First-principles data

Q: What does r2SCAN give for a chromium atom occupying a molybdenum lattice site (Cr_Mo) in Y2Mo2O7 pyrochlore (substituted fraction x = 1/8)?
A: The electronic density of states near the Fermi level (within about 0.4 eV) is 0.207 states/eV per atom, the spin polarization around the Fermi energy is 99.95 %, the total spin magnetic moment of the cell is 16 Bohr magnetons and the max. atomic spin moment m_s is 2.649 Bohr magnetons.

Task: estimate the r2SCAN+SOC result for NbW2Mo (F-43m, no. 216).
Answer: electronic density of states near the Fermi level (within about 0.4 eV) 0.447 states/eV per atom

Q: What does r2SCAN give for Sr4Ti4O11 (Pmm2, no. 25)?
A: The electronic density of states near the Fermi level (within about 0.4 eV) is 0.243 states/eV per atom, the spin polarization around the Fermi energy is 23.93 % and the max. atomic spin moment m_s is 0.335 Bohr magnetons.

Task: estimate the HSE06 result for YRh2NiB (P2/m, no. 10).
Answer: electronic density of states near the Fermi level (within about 0.4 eV) 0.078 states/eV per atom

Q: What does optB88-vdW give for CaRh4P3 (P4/mmm, no. 123)?
A: The electronic density of states near the Fermi level (within about 0.4 eV) is 0.370 states/eV per atom.

Q: What does PBEsol give for a neutral hafnium-site vacancy (V_Hf) (site 1 of 2) in ScHf4N5 (R-3m, no. 166) (30-site supercell)?
A: The electronic density of states near the Fermi level (within about 0.4 eV) is 0.230 states/eV per atom.

Q: What does r2SCAN-L give for a tin atom occupying a hafnium lattice site (Sn_Hf) (site 4 of 5) in Hf5TiNbN7 (R3m, no. 160) (doped with 20% tin)?
A: The electronic density of states near the Fermi level (within about 0.4 eV) is 0.262 states/eV per atom.

Task: estimate the HSE06 result for Y3ScIn4 (P4/mmm, no. 123).
Answer: electronic density of states near the Fermi level (within about 0.4 eV) 0.477 states/eV per atom

Task: estimate the PBEsol result for a neutral gold-on-silicon antisite (Au_Si) in YAuSi (P6_3/mmc, no. 194) (24-site supercell).
Answer: electronic density of states near the Fermi level (within about 0.4 eV) 0.490 states/eV per atom

Q: What does PBEsol give for a neutral Cd-on-Li antisite in Li2CdGe (Fm-3m) (32-atom cell)?
A: The electronic density of states near the Fermi level (within about 0.4 eV) is 0.250 states/eV per atom.

Task: estimate the PBEsol result for a barium atom occupying a calcium lattice site (Ba_Ca) in CaIrFeGe2 (I-4m2, no. 119) (substituted fraction x = 1/5) (remark: doubtful).
Answer: electronic density of states near the Fermi level (within about 0.4 eV) 0.685 states/eV per atom, spin polarization around the Fermi energy -29.04 %, total spin magnetic moment of the cell 2.868 Bohr magnetons and max. atomic spin moment m_s 1.020 Bohr magnetons

Q: What does r2SCAN+SOC give for a neutral Cu vacancy (site 3 of 3) in TaNbCu2Al2 (Amm2) (36-atom cell) (remark: doubtful: the average over energy may be far from the value at the Fermi level itself, and can even change the other way)?
A: The electronic density of states near the Fermi level (within about 0.4 eV) is 0.657 states/eV per atom.